Simulation summary

DFT-r2SCAN gives Zr2TiNb6 in Fmmm a mean distance from Zr to its 14 nearest neighbours of 3.142 Å.